DFT results

## SnS2, sheet, +2% biaxial strain in its plane
DFT (PBE) results
conduction-band effective mass: 0.41 m_e

## MgCoO₂ (Pmn2₁)
r²SCAN+rVV10 results
remark: not the ground state
conduction-band effective mass: 0.32 m_e

## TiSi₂O₆ (C222), (100) plane strained biaxially by -2.25%, remaining dimensions unchanged
optB88-vdW results
remark: doubtful
conduction-band effective mass: 3.09 m_e

## Pb₂SnTiO₆ (Pmm2), -1.6% (001) biaxial strain
DFT (PBE) results
conduction-band effective mass: 0.81 m_e

## bismuth monobromide (BiBr) (C2/m)
r²SCAN+D3(BJ) results
conduction-band effective mass: 0.22 m_e

## trigonal lithium hexafluorozirconate
DFT (PBEsol) results
remark: doubtful
conduction-band effective mass: 4.41 m_e

## tetragonal PTO (P4mm), +1% (110) biaxial strain
mBJ results
remark: doubtful
conduction-band effective mass: 1.14 m_e

## HfSnSSe3 (P3m1), +1% biaxial strain in the (0001) plane
DFT-LDA results
conduction-band effective mass: 0.39 m_e

## CdZnW₂O₈ (P2), +0.8% (100) biaxial strain
DFT (PBE) results
conduction-band effective mass: 1.68 m_e

## alpha-SnSe (Pnma)
LDA (VWN) results
conduction-band effective mass: 0.14 m_e

## In₃Ga₂P₄As (R3m), under an applied pressure of 2 GPa
DFT (PBEsol) results
conduction-band effective mass: 0.07 m_e

## K₂SnI₆ (P4/mnc)
revPBE results
conduction-band effective mass: 0.57 m_e

## Sr2ZrTiO6 (I4/m), +3% biaxial strain in the (110) plane
DFT (PBE) results
remark: doubtful
conduction-band effective mass: 0.86 m_e

## Pb₂SSe (P4/nmm)
TASK results
conduction-band effective mass: 0.20 m_e

## MgNiO₂ (C2/m)
r²SCAN+rVV10 results
remark: not the ground state
conduction-band effective mass: 1.43 m_e

## Sr2TiSnO6 (Pmm2), at 7.5 GPa
DFT (PBEsol) results
remark: doubtful
conduction-band effective mass: 0.74 m_e

## SnPtS₂Se₂ (P-3m1)
WC results
remark: doubtful: the gap is so narrow that the bands may be inverted
conduction-band effective mass: 0.32 m_e

## willemite-II Si3N4 (I-43d), -1.2% uniaxial strain along [111]
GFN1-xTB (tight binding) results
conduction-band effective mass: 0.76 m_e
measured: Si3N4 (amorphous): electron mass 0.5 m_e (film, approximate value)

## Tl₂ClI (Amm2), -1.5% [100] uniaxial strain
DFT-LDA results
conduction-band effective mass: 0.32 m_e

## BST50 (BaSrTi₂O₆) (P4/mmm), +0.75% (100) biaxial strain
DFT (PBE) results
conduction-band effective mass: 0.56 m_e

## Rb₂NaAlF₆ (Fm-3m), lattice fixed to that of K₂NaAlF₆
PBE+D3(BJ) results
conduction-band effective mass: 0.48 m_e

## In₃GaSe₂S₂ (R3m)
rev-vdW-DF2 results
conduction-band effective mass: 0.10 m_e

## TiO2(B) (C2/m)
LAK results
conduction-band effective mass: 2.19 m_e
measured: TiO2 (anatase, I41/amd): electron mass 1 m_e (smallest effective mass, slightly oxygen-deficient)

## cesium sodium bismuth chloride (Cs₂NaBiCl₆) (P4/mmm), under an applied pressure of 8 GPa
DFT-LDA results
conduction-band effective mass: 0.23 m_e